At the DFT-r2SCAN level, the (110) surface of cubic ordered NbW0.5Mo0.5 (space group Fm-3m, No. 225) (thickness t = 4.5 Å) shows an electron work function of 4.47 eV.

At the DFT-PBEsol level, the (101) surface of tetragonal HfPdZn4 intermetallic (space group P4/mmm, No. 123) (thickness t = 11.5 Å) shows an electron work function of 4.23 eV.